Calculations on F on O's site next to Sc on Mg's site in MgO (Fm-3m) (charge 0, spin 1, about Cs symmetry) with HSE06 (remark: the ground state is unsure) yield a N↑ − N↓ summed over all F atoms of 0.17 electrons, a N↑ − N↓ summed over all Mg atoms of 0.52 electrons, a N↑ − N↓ summed over all O atoms of 0.38 electrons and a N↑ − N↓ summed over all Sc atoms of 0.94 electrons.

Calculations on F on O's site next to P on Si's site in HfSiO4 (I41/amd) (charge +1, spin 1/2, about Cs symmetry) with PBEsol on HSE06 geometries (remark: this charge is never the stable one) yield a N↑ − N↓ summed over all F atoms of 0.00 electrons, a N↑ − N↓ summed over all Hf atoms of 0.04 electrons, a N↑ − N↓ summed over all O atoms of 0.48 electrons, a N↑ − N↓ summed over all P atoms of 0.46 electrons and a N↑ − N↓ summed over all Si atoms of 0.03 electrons.